Simulation summary

LuO2(010) (C2/m), film 5.3 angstroms in thickness / GGA-PBEsol / surface energy per unit area 1.57 J/m2
Al4Ca(100) (I4/mmm), film 10.7 angstroms in thickness / PBEsol+D4 / DOS within ~0.2 eV of EF 0.323 states/eV per atom
D019 InTi3 / r²SCAN / DOS within ~0.4 eV of EF 1.123 states/eV per atom
NiPdSi4Ti2 (Pm), zirconium-for-titanium substitution (7-fold site), site fraction 1/8 / GGA-PBEsol / substitution energy -0.31 eV
BaO4Sn3 (P-62c) / r²SCAN+D3(BJ) / formation energy from the elements -1.90 eV per atom
KLi2RbTe2 (P4mm) / r²SCAN+D3(BJ) / V/N 30.4 Å^3/atom
CdClI (P21/m), free-standing 2D crystal, 2 monolayers / r²SCAN+D3(BJ) / VBM depth below vacuum 6.67 eV
AgCuMgY (F-43m), neutral silver vacancy, 32 atoms/cell / LDA / DOS within ~0.4 eV of EF 0.677 states/eV per atom
Sr3RuC4 (C2/m), (010) surface, 9.4 Å film / HSE / calculated bandgap energy 0.00 eV
RhPdZnGa, (110) film, about 8 Å thick, with Al for the outermost Ga / r²SCAN / calculated bandgap energy 0.00 eV
CdIrRhAl (F-43m) / LAK (remark: doubtful) / DOS within ~0.4 eV of EF 0.317 states/eV per atom
Yb5Cu2Cd (I4/mcm), neutral Cd-on-Yb antisite (14-fold site), 32-atom cell / r²SCAN / average outward relaxation of the first-neighbor shell around the defect -0.048 Å / displacement d_max of the most displaced host atom 0.173 Å
BaP2Zr (R-3m), neutral barium vacancy, 28-atom supercell, elemental reference states / r²SCAN / formation energy 4.09 eV
B2 rhodium aluminide (Pm-3m) / PBEsol+DMFT / largest persistent d-electron local moment in the paramagnet 0.043 μ_B / maximum short-time (τ = 0) d-shell moment 1.119 μ_B / mass enhancement m*/m 1.071
Ge2Na2S6Zn (Cc), mercury-for-sodium substitution (6-fold site), site fraction 1/8 / DD-r²SCANH / calculated ε(lowest unoccupied) − ε(highest occupied) 1.630 eV / net spin magnetisation per cell 1 μ_B / largest local magnetic moment (spin contribution) 0.357 μ_B
Cu2NiTi, thin (001)-oriented layer, film thickness ca. 10 Å, Miller indices {001} in the underlying tetragonal lattice, Al substitution at the outermost Cu positions / vdW-DF-cx / vacuum work function 3.14 eV
Ga3In3PSb5 (Cm), lead-for-indium substitution (next to 1 P and 3 Sb), site fraction 1/9 / r²SCAN (remark: doubtful) / substitution energy 1.07 eV
BiCa2F(001) (P21/c), film 6.9 angstroms in thickness / r²SCAN / VBM depth below vacuum 3.51 eV
Br3CsPd(110) (C2/c), film 19.0 angstroms in thickness / LDA (remark: doubtful: it includes the strain energy of another functional's geometry) / surface energy per unit area 0.19 J/m2
ClCsF2 (Pnnm) / SCAN+rVV10 (remark: doubtful) / electron effective mass 2.83 m_e
Ba6SSe5 (C2/m), phosphorus-for-selenium substitution (site 2 of 3), site fraction 1/15 / DD-r²SCANH (remark: doubtful) / calculated widest DOS gap near the Fermi level EF 2.021 eV
Al3RuTa2(10-10) (P63/mmc), film 13.3 angstroms in thickness / HSEsol+SOC / calculated bandgap energy 0.00 eV
SiO2 (silica) (C2/m), bromine-for-oxygen substitution (site 4 of 8), site fraction 1/24 / GGA-PBEsol / calculated widest DOS gap near the Fermi level EF 2.286 eV / calculated ε(lowest unoccupied) − ε(highest occupied) 0.851 eV [experiment: undoped SiO2 (quartz, P3121): band gap 9.0 eV (approximate)]
SrZnB2O5 (C2), neutral B interstitial, 27-atom cell, from the pure elements / HSE (remark: doubtful: it includes the strain energy of another functional's geometry) / formation energy 3.42 eV
Ag3In6Sr2 (P-62m) / GGA-PBEsol / V/N 25.6 Å^3/atom
La2InGe (Amm2) / MACE-MPA-0 (machine-learned potential) / V/N 29.8 Å^3/atom
Cu2Ge4HfTi (P4mm), neutral titanium vacancy, 32-atom supercell, elemental reference states / MACE-MPA-0 (machine-learned potential) / formation energy 2.41 eV
NiRh3 (I4/mmm), neutral rhodium-on-nickel antisite, Rh-rich environment, 32 atoms per supercell / SevenNet-0 (machine-learned potential) / formation energy 0.16 eV
CN5Ta2W4 (P3m1), titanium-for-tungsten substitution (site 1 of 4), doped with 25% titanium / HSE / DOS within ~0.4 eV of EF 0.231 states/eV per atom
YPt2In, (010) film, about 9 Å thick (on the ordered crystal's own axes) / v2-sregTM / calculated bandgap energy 0.00 eV
GeRh5Sc6 (Immm), neutral rhodium vacancy (site 3 of 3), 24-atom supercell, elemental reference states / r²SCAN-L (remark: doubtful: it includes the strain energy of another functional's geometry) / formation energy 1.94 eV
ZrMnPt2 (I-4m2) / GGA-PBEsol / DOS within ~0.2 eV of EF 0.472 states/eV per atom / mean Fermi speed 4.282 10⁵ m/s / near-EF spin polarization -44.76 % / G_Hill 78.27 GPa / polycrystalline Young's modulus (Hill) 207.5 GPa / elastic modulus C11 280.1 GPa